Relaxed structures from a DFT study of MoOI3 adsorbed on Si-terminated Mo5Si3(110)

They can include metastable forms and reference structures, such as a clean host or a free molecule. Learned potentials proposed many of the starting structures, and made any amorphous part.

A slab (I3Mo31OSi24), relaxed in rev-vdW-DF2 with the first 21 atoms held:
59
Lattice="10.0396 0 0 -0.743 10.012 0 0 0 22.5" pbc="T T F"
Si 9.141 0.834 6
Si 7.344 2.503 6
Si 5.547 4.172 6
Si 3.75 5.84 6
Si 1.953 7.509 6
Si 0.156 9.178 6
Mo 6.842 0.161 7.01
Mo 1.4 1.508 7.01
Mo 3.248 3.498 7.01
Mo 7.846 4.845 7.01
Mo -0.346 6.835 7.01
Mo 4.251 8.183 7.01
Si 4.121 0.834 7.129
Si 0.527 4.172 7.129
Si 6.973 7.509 7.129
Mo 8.93 2.409 8.058
Mo 5.758 2.597 8.058
Mo 5.335 5.746 8.058
Mo 2.164 5.935 8.058
Mo 1.741 9.083 8.058
Mo 8.61 9.272 8.058
Mo 5 0.008 9.408
Si 0.769 0.839 9.369
Si 7.461 0.842 9.37
Mo 3.226 1.657 9.435
Si 3.857 4.184 9.409
Si 7.206 4.174 9.385
Mo 9.666 4.989 9.439
Mo 7.86 6.678 9.431
Si 0.295 7.489 9.401
Si 3.618 7.492 9.373
Mo 6.085 8.325 9.394
Mo 1.416 3.349 9.456
Mo 5.719 2.603 10.734
Mo 8.607 9.248 10.699
Mo 8.926 2.416 10.757
Mo 5.362 5.716 10.769
Mo 2.187 5.948 10.778
Mo 1.72 9.121 10.761
Mo 6.847 0.159 11.705
Mo 4.307 8.19 11.691
Si 4.174 0.782 11.781
Mo 1.381 1.481 11.789
Si 0.513 4.194 11.775
Mo 7.824 4.828 11.823
Mo -0.443 6.819 11.82
Si 6.929 7.545 11.772
Mo 3.262 3.449 11.871
Si 9.103 0.8 12.761
Si 7.314 2.454 12.778
Si 5.553 4.125 12.836
Si 2.111 7.671 12.801
Si 0.062 9.161 12.765
Si 3.862 5.908 12.859
Mo 1.657 5.309 13.747
I 2.146 2.565 14.249
I 8.827 5.781 14.327
O 1.665 7.29 14.329
I 2.656 5.175 16.359

A slab (I3Mo31OSi24), relaxed in rev-vdW-DF2 with the first 21 atoms held:
59
Lattice="10.0396 0 0 -0.743 10.012 0 0 0 22.5" pbc="T T F"
Si 9.141 0.834 6
Si 7.344 2.503 6
Si 5.547 4.172 6
Si 3.75 5.84 6
Si 1.953 7.509 6
Si 0.156 9.178 6
Mo 6.842 0.161 7.01
Mo 1.4 1.508 7.01
Mo 3.248 3.498 7.01
Mo 7.846 4.845 7.01
Mo -0.346 6.835 7.01
Mo 4.251 8.183 7.01
Si 4.121 0.834 7.129
Si 0.527 4.172 7.129
Si 6.973 7.509 7.129
Mo 8.93 2.409 8.058
Mo 5.758 2.597 8.058
Mo 5.335 5.746 8.058
Mo 2.164 5.935 8.058
Mo 1.741 9.083 8.058
Mo 8.61 9.272 8.058
Si 0.774 0.836 9.366
Si 7.454 0.802 9.442
Mo 3.252 1.655 9.423
Mo 1.421 3.348 9.405
Si 3.869 4.166 9.366
Si 7.232 4.16 9.378
Mo -0.353 4.996 9.434
Mo 7.878 6.667 9.375
Si 0.261 7.522 9.411
Si 3.629 7.509 9.391
Mo 6.09 8.321 9.445
Mo 5.012 0.003 9.459
Mo 8.91 2.431 10.714
Mo 5.765 2.57 10.734
Mo 5.337 5.686 10.717
Mo 2.131 5.956 10.738
Mo 1.747 9.109 10.734
Mo 8.61 9.322 10.74
Mo 1.453 1.548 11.695
Mo 3.256 3.493 11.716
Si 7.063 7.4 11.654
Si 4.138 0.826 11.834
Si 0.575 4.135 11.77
Mo 7.846 4.881 11.814
Mo 4.2 8.08 11.786
Mo -0.358 6.812 11.894
Mo 6.832 0.228 12.026
Si 9.29 1.008 12.834
Si 7.377 2.569 12.785
Si 5.516 4.129 12.771
Si 3.728 5.787 12.762
Si 1.977 7.51 12.805
O 6.063 8.223 12.835
Si 0.212 9.282 12.793
Mo 7.951 8.817 13.644
I 8.612 6.009 14.356
I 6.616 0.184 15.008
I -0.068 9.287 15.605

A slab (I3Mo31OSi24), relaxed in rev-vdW-DF2 with the first 21 atoms held:
59
Lattice="10.0396 0 0 -0.743 10.012 0 0 0 22.5" pbc="T T F"
Si 9.141 0.834 6
Si 7.344 2.503 6
Si 5.547 4.172 6
Si 3.75 5.84 6
Si 1.953 7.509 6
Si 0.156 9.178 6
Mo 6.842 0.161 7.01
Mo 1.4 1.508 7.01
Mo 3.248 3.498 7.01
Mo 7.846 4.845 7.01
Mo -0.346 6.835 7.01
Mo 4.251 8.183 7.01
Si 4.121 0.834 7.129
Si 0.527 4.172 7.129
Si 6.973 7.509 7.129
Mo 8.93 2.409 8.058
Mo 5.758 2.597 8.058
Mo 5.335 5.746 8.058
Mo 2.164 5.935 8.058
Mo 1.741 9.083 8.058
Mo 8.61 9.272 8.058
Mo 5.003 0.028 9.424
Si 0.774 0.838 9.391
Si 7.462 0.829 9.366
Mo 1.402 3.352 9.445
Si 3.842 4.156 9.442
Si 7.207 4.182 9.378
Mo 9.659 5.013 9.376
Mo 7.859 6.692 9.434
Si 0.294 7.492 9.411
Si 3.628 7.508 9.366
Mo 6.085 8.339 9.405
Mo 3.225 1.661 9.459
Mo 8.869 2.407 10.717
Mo 5.729 2.602 10.734
Mo 5.359 5.728 10.714
Mo 2.215 5.94 10.74
Mo 1.766 9.092 10.734
Mo 8.633 9.24 10.738
Mo 6.836 0.168 11.715
Si 0.413 4.254 11.654
Mo 4.287 8.238 11.695
Si 4.111 0.851 11.835
Mo 1.3 1.448 11.787
Mo 7.881 4.848 11.814
Si 6.932 7.554 11.77
Mo -0.369 6.822 11.893
Mo 3.315 3.494 12.027
Si 9.088 0.808 12.761
Si 7.302 2.469 12.771
O 1.307 3.316 12.836
Si 5.61 4.21 12.785
Si 3.912 6.002 12.834
Si 2.052 7.573 12.791
Si 0.155 9.202 12.806
Mo 1.758 5.244 13.643
I 8.953 5.696 14.355
I 3.288 3.278 15.01
I 2.079 7.305 15.597

A slab (I3Mo31OSi24), relaxed in rev-vdW-DF2 with the first 21 atoms held:
59
Lattice="10.0396 0 0 -0.743 10.012 0 0 0 22.5" pbc="T T F"
Si 9.141 0.834 6
Si 7.344 2.503 6
Si 5.547 4.172 6
Si 3.75 5.84 6
Si 1.953 7.509 6
Si 0.156 9.178 6
Mo 6.842 0.161 7.01
Mo 1.4 1.508 7.01
Mo 3.248 3.498 7.01
Mo 7.846 4.845 7.01
Mo -0.346 6.835 7.01
Mo 4.251 8.183 7.01
Si 4.121 0.834 7.129
Si 0.527 4.172 7.129
Si 6.973 7.509 7.129
Mo 8.93 2.409 8.058
Mo 5.758 2.597 8.058
Mo 5.335 5.746 8.058
Mo 2.164 5.935 8.058
Mo 1.741 9.083 8.058
Mo 8.61 9.272 8.058
Mo 5.011 0.005 9.408
Si 0.784 0.819 9.376
Si 7.473 0.842 9.374
Mo 3.242 1.646 9.434
Mo 1.427 3.317 9.385
Si 3.865 4.168 9.406
Si 7.222 4.176 9.398
Mo 7.856 6.673 9.448
Si 0.263 7.508 9.386
Si 3.619 7.515 9.37
Mo 6.097 8.327 9.42
Mo -0.352 4.98 9.477
Mo 5.752 2.613 10.726
Mo 2.157 5.945 10.704
Mo 8.6 9.254 10.721
Mo 8.954 2.398 10.773
Mo 5.348 5.75 10.756
Mo 1.699 9.086 10.751
Mo 6.83 0.152 11.712
Si 0.684 4.007 11.697
Mo 4.243 8.198 11.717
Si 4.167 0.78 11.771
Mo 1.406 1.44 11.81
Mo 7.845 4.806 11.84
Mo -0.349 6.874 11.83
Si 6.922 7.546 11.809
Mo 3.284 3.425 11.888
Si 9.097 0.777 12.792
Si 7.344 2.454 12.774
Si 5.582 4.137 12.796
Si 3.75 5.895 12.77
Si 2.009 7.571 12.841
Si 0.097 9.152 12.843
O 9.309 5.425 13.124
Mo 1.362 5.327 13.683
I 2.2 2.536 14.312
I 3.767 5.768 15.39
I 0.098 5.827 16.044

A slab (I3Mo31OSi24), relaxed in rev-vdW-DF2 with the first 21 atoms held:
59
Lattice="10.0396 0 0 -0.743 10.012 0 0 0 22.5" pbc="T T F"
Si 9.141 0.834 6
Si 7.344 2.503 6
Si 5.547 4.172 6
Si 3.75 5.84 6
Si 1.953 7.509 6
Si 0.156 9.178 6
Mo 6.842 0.161 7.01
Mo 1.4 1.508 7.01
Mo 3.248 3.498 7.01
Mo 7.846 4.845 7.01
Mo -0.346 6.835 7.01
Mo 4.251 8.183 7.01
Si 4.121 0.834 7.129
Si 0.527 4.172 7.129
Si 6.973 7.509 7.129
Mo 8.93 2.409 8.058
Mo 5.758 2.597 8.058
Mo 5.335 5.746 8.058
Mo 2.164 5.935 8.058
Mo 1.741 9.083 8.058
Mo 8.61 9.272 8.058
Mo 4.993 0.02 9.428
Si 0.782 0.843 9.406
Si 7.473 0.825 9.363
Mo 3.234 1.667 9.446
Mo 1.406 3.362 9.449
Si 3.867 4.173 9.391
Si 7.232 4.173 9.405
Mo -0.372 5.02 9.399
Mo 7.857 6.693 9.433
Si 0.27 7.526 9.38
Si 3.627 7.509 9.367
Mo 6.082 8.335 9.406
Mo 8.9 2.401 10.709
Mo 5.744 2.579 10.735
Mo 5.356 5.729 10.727
Mo 2.147 5.98 10.741
Mo 1.757 9.112 10.717
Mo 8.641 9.252 10.756
Mo 6.821 0.129 11.699
Si 0.466 4.248 11.71
Mo 4.253 8.196 11.711
Si 4.114 0.846 11.845
Mo 1.355 1.465 11.826
Mo 3.287 3.577 11.792
Mo -0.333 6.834 11.82
Si 6.927 7.55 11.764
Mo 7.858 4.892 11.89
Si 9.043 0.735 12.841
Si 7.289 2.42 12.774
Si 5.524 4.197 12.786
Si 3.768 5.893 12.762
Si 1.995 7.562 12.782
Si 0.207 9.189 12.815
O 1.497 3.298 12.884
Mo 9.573 2.954 13.705
I 8.859 5.772 14.345
I 7.281 2.505 15.437
I 1.05 2.229 15.84
